Calculated properties

reaction Me-amd* → CH3CNCH3* + CH3N* on Al/Cu-terminated η2-CuAl(001) (axes b < c < a), Me-amd: N,N'-dimethylacetamidinate
functional: rev-vdW-DF2
remark: this method missed its lab check; a much lower path may exist
energy barrier for the surface reaction from the adsorbed initial state: 1.28 eV

(2×2)-O/Ir(111), 0.25 ML in fcc hollow sites, band of the symmetric Pt-C stretch of CH3 bonded to Pt (one mode per cell) at the reacting site after the step Pt(MeCp)Me3 → C9H15Pt* + H* (Pt(MeCp)Me3 dissociates at a C-H bond of the ring's methyl), 1.0 nm² per periodic cell
functional: GGA-PBEsol
remark: such values missed their lab check in r2SCAN+rVV10; the product may have lower forms
harmonic wavenumber: 566 cm^-1

oxygen vacancy near the SiO2/Ge(001) interface, 0.5 Å into the amorphous SiO2 from interface 1, total charge 0, reaction: Si-Ge + H2 → Si-H + H-Ge
functional: HSE06
remark: one path at one site in one model; an end point may not be fully relaxed; may include a change elsewhere in the stack; more than one step, with one saddle converged; not checked against measurements
reverse energy barrier: 1.71 eV

diffusion of the interstitial F along the coincidence interface of tetragonal MoSi2(110) with Ta-terminated WC-type TaN(0001), 4:9 heterointerface supercell, azimuthal angle 0.1°, misfit strain of 2.8% and 2.5% accommodated in TaN
functional: r²SCAN
remark: this method missed its lab check; an idealized interface
defect segregation energy, E_seg, from the MoSi2 bulk to the boundary (negative for attraction): -3.95 eV

Ga_i point defect near the interface of a-Al2O3 on a-InGaZn4O7, 4.6 Å from interface 2 in a-Al2O3, bonded to 4 O for q = +3 and to 1 O for q = +1
functional: TASK
remark: one site in one model; a metastable level in HSE06; the same calculation in HSE06 missed its lab check
thermodynamic transition level ε(+2/+1) relative to the valence band maximum of amorphous InGaZn4O7: 2.13 eV

Sb2Te3, recoiling Te atom, tetradymite structure, bonded to 3 Sb, 140-atom cell at 0 K, at r2SCAN+rVV10's lattice, kicked along [-1 0.34 0.66 -0.45], 100° from pointing at a bonded neighbour, on a line that passes 1.7 Å from the Te atom 3.5 Å ahead, one trajectory after a recoil of 17.2 eV
functional: r2SCAN molecular dynamics
PKA kinetic energy at t = 7.4 fs: 16.93 eV
PKA kinetic energy at t = 11.86 fs: 16.59 eV
PKA kinetic energy at t = 16.37 fs: 16.17 eV
PKA kinetic energy at t = 23.24 fs: 15.42 eV
PKA kinetic energy at t = 35.16 fs: 13.42 eV
PKA kinetic energy at t = 51.6 fs: 7.87 eV

aqueous F⁻/NH4⁺ cleavage of the Ge–Ge bond in GeH(GeH3)2–GeH3, a cluster model for germanium, direct reaction with 1 M pre-associated etchant without forming an adduct, 3 extra explicit solvent waters
functional: ωB97M-V/SMD//B3LYP-D4
remark: this method missed its lab check; no saddle was found, so a constrained structure stands in for it
electronic energy of the first transition state relative to the separated reactants (Ge-F forms and Ge-Ge breaks): 93.5 kJ/mol

Nb1 Si2 (P6222, #180), vacancy-mediated In diffusion, substituting for Si, as a complex with a vacant Si site
functional: optB86b-vdW on r2SCAN geometries
remark: not checked against measurements
binding energy of the solute–vacancy pair (positive values mean binding): 0.25 eV

threefold-coordinated Si with two O and one Si neighbours and an unpaired dangling bond, near the SiO2/Si(111) interface, 1.4 Å into the amorphous SiO2 from interface 1, total charge 0, reaction: Si• + HCl → Si-Cl + H
functional: HSE06
remark: one path at one site in one model; the released atom ends up bonded, not free; an end point may not be fully relaxed; the path dips below its start; not checked against measurements
E_IS − E(DB⁰) − E(HCl, gas): 0.57 eV

amorphous oxide with a metal composition of In:Ga:Zn = 10:1:1, O atom (bonded to 3 In; 3.01 Å from the defect) at interstitial H (charge +1; as a hydroxyl; nearest metals In at 2.6 Å, In at 2.6 Å, Zn at 2.7 Å, In at 2.8 Å and In at 3.3 Å)
functional: r²SCAN
remark: such values missed their lab check; a learned potential made the glass
¹⁷O QCC (C_Q): 5.06 MHz
EFG tensor asymmetry: 0.69

C adatom dangling bond above a second-layer C, backed by three Si, near the SiO2/4H-SiC interface on the polar faces, 0.5 Å into the amorphous SiO2 from interface 1, the Si face, (0001), of 4H-SiC against SiO2, total charge +1, reaction: among the atoms of C-H + H in a bond of the channel, a step that breaks C-H, Si-C and Si-H and forms C-Si and C-H
functional: HSE06 + transition-state theory with a kT/h prefactor
remark: one path at one site in one model; a more direct path may be much lower; this method missed its lab check
log10(k_f/s⁻¹) with zero-point energy correction at 125 °C: 1.6
log10(k_f/s⁻¹) with zero-point energy correction at 400 °C: 6.4
decadic logarithm of the ZPVE-corrected rate constant of the reverse reaction in s⁻¹ at 125 °C: -29.8
decadic logarithm of the ZPVE-corrected rate constant of the reverse reaction in s⁻¹ at 400 °C: -12.1

atomic S on the Nb(110) surface, 1.6 S atoms/nm², most stable site
functional: rev-vdW-DF2
smallest of the three sulfur vibration frequencies in the rigid-lattice approximation: 82 cm^-1
intermediate frequency among the three frozen-host vibrational modes of the sulfur atom: 261 cm^-1
highest of the three vibrational frequencies of S (host atoms fixed): 306 cm^-1

m-ZrO2, (N_{O}–La_{Zr}) defect complex, charge +3, spin 1/2, on the O site with 3 Zr at a mean 2.09 Å, about C1 symmetry, nucleus: Zr with 7 O at 2.04 to 2.31 Å, 3.08 Å from the atom with the most spin
functional: PBEsol on HSE06 geometries
remark: the isotropic part is numerically unsure by about 3 MHz; the isotropic part lacks core polarization
isotropic hyperfine parameter a for zirconium-91: -18.2 MHz

gas-phase protolysis Cu(acac)2 + (CH3)3CNH2 → Cu((CH3)3CNH)(acac) + Hacac, Hacac: acetylacetone (enol), acac: acetylacetonate
functional: r2SCAN-D4//ωB97X-D3(BJ)
remark: the same calculation in ωB97M-V missed its lab check on transition metals' reaction enthalpies
ΔH of reaction at 298 K: 84.1 kJ mol⁻¹

wurtzite Zn0.67Mg0.33O(0001) film sandwiched between Zr-terminated ZrN(111) electrodes under short-circuit conditions, 8 cation layers thick, ordered alloy with zigzag minority-cation chains, rock-salt ZrN strained to match the film, single domain
functional: RPBE on r2SCAN+rVV10 geometries
remark: not checked against measurements; an interface reacted; carriers spilled into the film in r2SCAN+rVV10, so barriers and fields reflect a pinned band edge, not the interface
out-of-plane electric field in the film (negative when opposite to the polarization): -3.8 MV/cm

low quartz (SiO2), (Na_{i}–Hf_{Si}) defect complex, charge 0, spin 1/2, about C1 symmetry, nucleus: O with 1 Si at 1.58 Å, 1 Hf at 2.01 Å and 1 Na at 2.12 Å, 2.01 Å from the atom with the most spin
functional: r2SCAN on HSE06 geometries
remark: this charge is never the stable one
e²qQ/h for ¹⁷O: -3.25 MHz
spin-up minus spin-down electron count in the atom's Voronoi cell: 0.047 electrons